Calculated properties

rock-salt YbS (Fm-3m), (001) surface, 11.3 Å film / DFT (PBE) / work function φ 2.63 eV